Compound & Space group & Case & Functional & Remark & ¹⁷⁷Hf isotropic hyperfine parameter a_iso [MHz] & Axial hyperfine constant b of hafnium-177 with A∥ = a + 2b [MHz] \\
\hline
monoclinic HfO2 & P21/c & Au on Hf's site, charge 0, spin 1/2, about C1 symmetry, nucleus: Hf with 7 O at 2.04 to 2.26 Å, 2.1 Å from the atom with the most spin & PBEsol on HSE06 geometries & this charge is never the stable one; the isotropic part lacks core polarization & -15.6 & -0.57 \\